formula	symmetry	case	theory	E_form [eV per atom]
KBa2FeSe4	I-42m	-	DFT (r2SCAN)	-1.52
ThIn	I41/amd	spin polarisation off	DFT (r2SCAN)	-0.39
SrAgBi	P63mc	-	DFT (r2SCAN)	-0.72
CsCuTiSe3	Cmcm	-	r²SCAN+rVV10	-1.15
PbSnTe2	R-3m	-	rev-vdW-DF2	-0.34
Co3NiH	Pm-3m	-	DFT-PBEsol	0.00
CuFeCl6	R3	-	r²SCAN+U+rVV10	-0.78
LaCoIn5	P4/mmm	-	DFT (r2SCAN)	-0.33